pentatungsten trisilicide [I4/mcm, #140], averaged over orientations, single crystal with fully diffuse surfaces by RPBE + a Boltzmann size-effect model (remark: not checked against measurements; its bulk resistivity comes from a calculation that missed its lab check) → 295 K resistivity of a square nanowire, 5 nm × 5 nm cross-section 87.2 μΩ·cm, 295 K resistivity of a square nanowire, 10 nm × 10 nm cross-section 71.1 μΩ·cm, 295 K resistivity of a square nanowire, 20 nm × 20 nm cross-section 63.4 μΩ·cm, 295 K resistivity of a square nanowire, 50 nm × 50 nm cross-section 59.1 μΩ·cm